## initially bare monoclinic WO3(001), after adsorbing 0.9 HCl per nm², 1.08 nm² cell
r2SCAN+rVV10 results
remark: from a provisional projection
avg. ICOHP (W–O back bonds, intact), before modification, surface W binding 1 added Cl: -7.78 eV
final-state average ICOHP of the unbroken back bonds to O of surface W atoms having 1 added Cl neighbors: -7.30 eV

## RuO4 adsorbed on fluorinated rutile SnO2(110), with 4.7 terminal F and 4.7 bridging F per nm², coverage 0.78 per nm², intact
rev-vdW-DF2//r2SCAN+rVV10 results
remark: not checked against measurements; depends on the slab's thickness
adsorption energy (negative if bound): -0.29 eV

## zircon-type HfSiO4, P_Si–B_Si, charge +1, spin 1/2, about Cs symmetry, nucleus: Hf with 8 O at 2.09 to 2.36 Å, 2.36 Å from the atom with the most spin
hybrid DFT (HSE06) results
remark: the isotropic part lacks core polarization
¹⁷⁷Hf A-tensor eigenvalue of smallest magnitude: -9.93 MHz
¹⁷⁷Hf HFC principal value Aii (second largest in magnitude): -10.2 MHz
principal component of A(¹⁷⁷Hf) with the largest absolute value: -11.6 MHz

## Ir (#225), interstitial F at the dislocation whose line lies at 60° to its 1/2⟨110⟩ Burgers vector, b = 1/2⟨110⟩, ξ ∥ ⟨110⟩, (111) glide plane, defect repeated periodically every 8.1 Å along the line
DFT (PBEsol) results
distance from the dislocation core center to the most stable site: 2.6 Å